crystal	space group	case	method	ΔH_f [eV/atom]	experimental value
rhombohedral Cu3VTeS3	R3m	-	r2SCAN+rVV10	-0.60	-
orthorhombic Cs4Be2SnGeTe8	F222	-	r2SCAN+rVV10	-0.71	-
rhombohedral Zr8Os	R-3	without spin polarization	DFT (r2SCAN)	-0.13	-
Zn3Be2S5	Cm	-	DFT (r2SCAN)	-1.05	-
tetragonal PtHgZn	I4mm	-	r2SCAN+rVV10	-0.17	-
rhombohedral Na6Be3(BO3)4	R3c	-	DFT (r2SCAN)	-2.45	-
cubic ScTi3N4	Pm-3m	-	DFT (PBEsol)	-1.93	-
NaCaSi4	R-3m	-	DFT (r2SCAN)	-0.18	-
trigonal SrPtTeO6	P312	-	DFT (r2SCAN)	-1.59	-
CsInO	Fmmm	-	DFT (r2SCAN)	-1.22	-
tetragonal Mg15NiO16	P4/mmm	-	r2SCAN+U	-2.94	-
monoclinic La3Ga5O12	Pm	-	hybrid DFT (HSE06)	-2.52	-
hexagonal Y2ZrNb2B10	P6mm	-	DFT (r2SCAN)	-0.84	-
orthorhombic CsYMnS3	Cmcm	-	r2SCAN+rVV10	-1.84	-
BeInAsTe	P3m1	-	r2SCAN+rVV10	-0.37	-
NaThAgAs2	P-3m1	-	HSEsol	-0.86	-
orthorhombic Ba3Au4Al4	Immm	-	DFT (r2SCAN)	-0.62	-
Li3AgPb2Te4	P-3m1	-	r2SCAN+rVV10	-0.71	-
triclinic Pd4Pt16As5Se11	P1	-	DFT (r2SCAN)	-0.37	-
Zn3NiO4	Cmc21	-	r2SCAN+U	-1.50	-
monoclinic Ga2S3	-	-	r2SCAN+rVV10	-0.82	formation enthalpy -122.8 kcal/mol (298 K)
tetragonal Cu3Be2Zn	P4/mmm	-	DFT (r2SCAN)	-0.11	-
orthorhombic Al2SiCN2	Cmc2_1	-	DFT (r2SCAN)	-1.10	-
monoclinic YMo2SbO9	C2/c	-	DFT (r2SCAN)	-2.39	-
tetragonal Li5AgIn4Al2Te12	I-4	-	DFT (r2SCAN)	-0.74	-
tetragonal CaRe2Ge2	I4/mmm	-	DFT (r2SCAN)	-0.12	-
tetragonal Li2Zn3GeP4	P-42m	-	r2SCANh	-0.47	-
Li2LuYFe2H12	F-43m	-	DFT (r2SCAN)	-0.53	-
tetragonal CaC2	I4/mmm	-	DFT (r2SCAN)	-0.14	formation enthalpy -59.1 kJ/mol (298 K)
orthorhombic Cs2CdTe2	Ibam	-	r2SCAN+rVV10	-1.09	-
triclinic Fe12O13	P-1	-	r2SCAN+U	-1.46	-
MgHfZrN3	Imm2	-	DFT (r2SCAN)	-1.74	-